Simulation summary

Ta(NH3)Cl3* → TaCl3* + NH3* on the N-terminated ε-TaN(10-11) surface was studied in rev-vdW-DF2, where its tantalum-nitrogen distance in the activated complex (bond being broken) equals 2.63 Å, its absolute value of the transition-state imaginary frequency, frozen slab equals 202 cm⁻¹, its net adsorbate charge at the transition state from Bader analysis equals -0.14 e and its zero-point energy contribution to the forward activation barrier equals -0.04 eV.

Within rev-vdW-DF2, Ta(CH3C(CH2)(CH3)N)* → Ta* + CH3C(CH2)(CH3)N* on the Al-terminated Al3Ta(110) surface (remark: the surface itself rearranges) is found to have a tantalum-nitrogen distance in the activated complex (bond being broken) of 3.23 Å, an absolute value of the transition-state imaginary frequency, frozen slab of 99 cm⁻¹, a net adsorbate charge at the transition state from Bader analysis of -2.49 e and a zero-point energy contribution to the forward activation barrier of -0.04 eV.